{"formula": "gas-phase dissociative ionization e⁻ + Cr(CO)4(SMe2) → Cr(CO)4⁺ + Me2S + 2 e⁻", "xc": "B2GP-PLYP-D3(BJ)//ωB97X-D3(BJ)", "remark": "not checked against measurements; a ground state's spin is unsure", "0 K thermochemical limit for the reaction [eV]": 9.73}
{"formula": "gas-phase dissociative electron attachment e⁻ + RhCp(vtms)(CO) → Rh(vtms)(CO)⁻ + Cp", "case": "vtms: vinyltrimethylsilane", "xc": "ωB97M-V//ωB97X-D3(BJ)", "remark": "not checked against measurements", "0 K thermochemical limit for the reaction [eV]": 1.83}